Computed values

CrB-type vanadium monoboride [Cmcm, orthorhombic], (100) biaxial strain, ε = +1.2%; optB88-vdW; average DOS within approximately ±0.2 eV of the Fermi level 0.329 states/eV per atom; Fermi velocity averaged over the Fermi surface 3.827 10⁵ m/s; E_strain 4.949 meV/atom; direction-averaged in-plane stress σ_ip (positive for tension) 7.053 GPa
TiSe (titanium monoselenide) [P6_3/mmc, hexagonal]; LDA; average DOS within approximately ±0.2 eV of the Fermi level 0.593 states/eV per atom; Fermi velocity averaged over the Fermi surface 2.459 10⁵ m/s
Ir2CuGa [Fm-3m], on the lattice of Ir2CuAl; HSE06; average DOS within approximately ±0.2 eV of the Fermi level 0.479 states/eV per atom; Fermi velocity averaged over the Fermi surface 7.384 10⁵ m/s
Pt3CaB [P-6m2, hexagonal]; r2SCAN; average DOS within approximately ±0.2 eV of the Fermi level 0.139 states/eV per atom; isotropically averaged Drude plasma energy 3.967 eV; basal-plane Drude plasma energy ħω_p 4.010 eV; intraband plasma energy for polarisation parallel to the c axis 3.878 eV; mean ρ_0 × λ over crystal directions 26.83 10⁻¹⁶ Ω m²; in-plane ρ_0 × λ (⊥ c) 27.31 10⁻¹⁶ Ω m²
Ga2Cu3Ni [P-3m1, trigonal]; HSE06; average DOS within approximately ±0.2 eV of the Fermi level 0.375 states/eV per atom
Pd2NbTi3 [P4/mmm, tetragonal]; HSEsol; average DOS within approximately ±0.2 eV of the Fermi level 0.831 states/eV per atom
In4N2PAs [P3m1]; PBEsol+D3(BJ); average DOS within approximately ±0.2 eV of the Fermi level 0.102 states/eV per atom
Y2Mn2CSi2 [C2/m], at 1.5 GPa; optB88-vdW; average DOS within approximately ±0.2 eV of the Fermi level 0.628 states/eV per atom; spin polarisation of the electronic states near the Fermi level 15.08 %; largest atomic spin magnetic moment 0.974 Bohr magnetons
Sn2AlPtBa [Imm2, orthorhombic]; r2SCAN+SOC; average DOS within approximately ±0.2 eV of the Fermi level 0.305 states/eV per atom
GeSi7C2 [R3m], -1% biaxial strain in the (0001) plane; optB88-vdW; average DOS within approximately ±0.2 eV of the Fermi level 0.111 states/eV per atom
La2Mg [Cmcm, orthorhombic], (001) biaxial strain, ε = +0.5%; HSE06; average DOS within approximately ±0.2 eV of the Fermi level 1.005 states/eV per atom; E_strain 0.464 meV/atom; direction-averaged in-plane stress σ_ip (positive for tension) 0.328 GPa
Ge2S3Te [P3m1]; BEEF-vdW; average DOS within approximately ±0.2 eV of the Fermi level 0.370 states/eV per atom
Fe2Si (diiron silicide) [P-3m1, trigonal]; PBEsol; average DOS within approximately ±0.2 eV of the Fermi level 0.572 states/eV per atom; spin polarisation of the electronic states near the Fermi level 54.58 %; largest atomic spin magnetic moment 2.552 Bohr magnetons
ScCu2Al3 [P6/mmm]; AM05; average DOS within approximately ±0.2 eV of the Fermi level 0.291 states/eV per atom
Al2GaNiRh2Ti3 [Amm2, orthorhombic]; LDA; average DOS within approximately ±0.2 eV of the Fermi level 0.511 states/eV per atom
Ag3Pd [P6_3/mmc, hexagonal]; r2SCAN; average DOS within approximately ±0.2 eV of the Fermi level 0.262 states/eV per atom; ΔE relative to Pm-3m 6.06 meV/atom
Ni2Te [Cmcm, orthorhombic], (010) biaxial strain, ε = +0.5%; r2SCAN+rVV10; average DOS within approximately ±0.2 eV of the Fermi level 1.065 states/eV per atom; E_strain 0.284 meV/atom; direction-averaged in-plane stress σ_ip (positive for tension) 0.452 GPa
Sn2Cu2Ni [P-6m2, hexagonal]; PBEsol+SOC; average DOS within approximately ±0.2 eV of the Fermi level 0.274 states/eV per atom
ZnRuCa [Imma, orthorhombic]; PBEsol; average DOS within approximately ±0.2 eV of the Fermi level 0.583 states/eV per atom; Voigt–Reuss–Hill shear modulus 46.69 GPa; Hill-averaged Young's modulus 121.7 GPa; isotropically averaged Drude plasma energy 4.274 eV; mean ρ_0 × λ over crystal directions 13.23 10⁻¹⁶ Ω m²; ν_H 0.303
AuHf [P4/nmm, tetragonal]; v2-sregTM; average DOS within approximately ±0.2 eV of the Fermi level 0.483 states/eV per atom; Fermi velocity averaged over the Fermi surface 5.063 10⁵ m/s
MoTi3C4 [R-3m, rhombohedral]; r2SCAN; average DOS within approximately ±0.2 eV of the Fermi level 0.262 states/eV per atom
CdAgBi [P63mc]; rev-vdW-DF2; average DOS within approximately ±0.2 eV of the Fermi level 0.427 states/eV per atom; Voigt–Reuss–Hill shear modulus 5.97 GPa; Hill-averaged Young's modulus 17.25 GPa; elastic stiffness constant C11 61.56 GPa; elastic stiffness constant C12 58.20 GPa; elastic stiffness constant C13 40.09 GPa
AgPd3Zr2 [P4mm, tetragonal]; rev-vdW-DF2; average DOS within approximately ±0.2 eV of the Fermi level 0.372 states/eV per atom
V6Zn2C [Immm], on the lattice of V6Al2C; PBEsol; average DOS within approximately ±0.2 eV of the Fermi level 0.698 states/eV per atom
RuRh3 [Pm-3m, cubic]; r2SCAN+SOC; average DOS within approximately ±0.2 eV of the Fermi level 1.169 states/eV per atom
AuYSTe [R-3m, rhombohedral], at the lattice parameters of LaAuSTe; rVV10; average DOS within approximately ±0.2 eV of the Fermi level 0.031 states/eV per atom
ZnRh2Sr [R-3m, rhombohedral]; PBEsol; average DOS within approximately ±0.2 eV of the Fermi level 0.759 states/eV per atom; Fermi velocity averaged over the Fermi surface 2.239 10⁵ m/s; Voigt–Reuss–Hill shear modulus 32.32 GPa; Hill-averaged Young's modulus 85.56 GPa; elastic stiffness constant C11 217.3 GPa; elastic stiffness constant C12 88.34 GPa
GaInPSb [P3m1, trigonal], (0001) biaxial strain, ε = -3%; HSE06; average DOS within approximately ±0.2 eV of the Fermi level 0.098 states/eV per atom
NiCu2 [P-3m1]; SG4; average DOS within approximately ±0.2 eV of the Fermi level 0.599 states/eV per atom; Fermi velocity averaged over the Fermi surface 4.685 10⁵ m/s; isotropically averaged Drude plasma energy 5.981 eV; basal-plane Drude plasma energy ħω_p 6.134 eV; intraband plasma energy for polarisation parallel to the c axis 5.662 eV; mean ρ_0 × λ over crystal directions 7.181 10⁻¹⁶ Ω m²
MgTi3C [Pm-3m]; TM; average DOS within approximately ±0.2 eV of the Fermi level 0.578 states/eV per atom
Al2RuCa [P4/mmm, tetragonal], at the lattice parameters of CaRuGa2; PBEsol; average DOS within approximately ±0.2 eV of the Fermi level 0.365 states/eV per atom; Fermi velocity averaged over the Fermi surface 4.516 10⁵ m/s; isotropically averaged Drude plasma energy 3.882 eV; basal-plane Drude plasma energy ħω_p 4.103 eV; intraband plasma energy for polarisation parallel to the c axis 3.395 eV; mean ρ_0 × λ over crystal directions 17.33 10⁻¹⁶ Ω m²
Ba2SrMg [F-43m]; AM05+SOC (remark: doubtful); average DOS within approximately ±0.2 eV of the Fermi level 1.149 states/eV per atom; Fermi velocity averaged over the Fermi surface 2.470 10⁵ m/s